## Cd<sub>2</sub>Zn<sub>4</sub>SSe<sub>5</sub> (Cm), Al<sub>Zn</sub> (site 4 of 4), 1 in 12
hybrid DFT (HSE06) results
remark: doubtful
energy of substitution: 1.05 eV

## FeAl (Pm-3m), Ga<sub>Fe</sub>, 1 in 16
DFT-PBEsol results
energy of substitution: 0.73 eV

## ordered Zn<sub>0.5</sub>Cd<sub>1.5</sub>GaNO<sub>2</sub> (P1)
DFT-PBEsol results
excess enthalpy over a mechanical mixture of Cmc21 Zn<sub>2</sub>GaNO<sub>2</sub> and Cmc21 Cd<sub>2</sub>GaNO<sub>2</sub>: 7.589 meV/atom

## Sc3ZrSn2N2 (P3m1), neutral N vacancy (next to 3 Sc and 3 Zr), 32-atom cell
DFT (r2SCAN) results
mean density of states in a window of roughly ±0.4 eV centred on E<sub>F</sub>: 0.422 states/eV per atom

## HfW<sub>3</sub>N<sub>2</sub> (P4mm), neutral V<sub>W</sub> (site 3 of 3), 24-atom cell, from the pure elements
optPBE-vdW results
remark: doubtful: it includes the strain energy of another functional's geometry
E<sub>form</sub>: -0.05 eV

## Ti<sub>8</sub>C<sub>3</sub>N<sub>5</sub> (P-1), neutral N<sub>C</sub> (site 2 of 2), 32-atom cell
DFT (r2SCAN) results
mean density of states in a window of roughly ±0.4 eV centred on E<sub>F</sub>: 0.346 states/eV per atom

## BaAu<sub>2</sub>AlSn (P4/nmm), neutral V<sub>Sn</sub>, 30-atom cell, from the pure elements
hybrid DFT (HSE06) results
remark: doubtful: it includes the strain energy of another functional's geometry
E<sub>form</sub>: 0.78 eV

## BaIrPtO<sub>6</sub> (P312)
SevenNet-0 (machine-learned potential) results
remark: without LO-TO splitting
highest Γ-point phonon frequency: 596 cm⁻¹

## Ti<sub>13</sub>Nb<sub>3</sub> (Amm2), Ta<sub>Ti</sub> (site 1 of 7), 1 in 26
hybrid DFT (HSE06) results
mean density of states in a window of roughly ±0.4 eV centred on E<sub>F</sub>: 0.780 states/eV per atom

## Ti<sub>2</sub>In<sub>5</sub> (P4/mbm), Ag<sub>In</sub> (site 1 of 2), 1 in 20
r²SCAN+SOC results
mean density of states in a window of roughly ±0.4 eV centred on E<sub>F</sub>: 0.680 states/eV per atom

## Hf<sub>3</sub>PdNi<sub>2</sub>Al<sub>3</sub> (P-62m)
DFT (r2SCAN) results
mean density of states in a window of roughly ±0.2 eV centred on E<sub>F</sub>: 0.355 states/eV per atom

## (010)-oriented BiAs<sub>3</sub>Se<sub>6</sub> surface (P2<sub>1</sub>/m), 3.8 Å film
HISS+SOC results
theoretical E<sub>g</sub> (direct): 2.267 eV

## Pd<sub>2</sub>Al, (001)-oriented slab, about 15 Å thick, with Pt for the outermost Pd
DFT-PBEsol results
average distance from each atom to its closest neighbor: 2.557 Å
height difference Δz between the highest and lowest atoms: 12.95 Å
substituent–host nearest-neighbor distance in the film: 2.532 Å

## (100)-oriented β-KBH<sub>4</sub> surface, 11.6 Å film
LAK results
valence band maximum below the vacuum level: 6.84 eV

## Zn<sub>2</sub>Si (Fm-3m)
WC results
mean density of states in a window of roughly ±0.4 eV centred on E<sub>F</sub>: 0.268 states/eV per atom

## Y<sub>5</sub>ZrN<sub>6</sub> (C2/m), B<sub>N</sub> (site 1 of 2), 1 in 18
DFT (r2SCAN) results
energy of substitution: 4.70 eV